First-principles data

Y2O3 (R-3c) by DFT (r2SCAN) → relative total energy (Ia-3 phase taken as zero) 49.32 meV per atom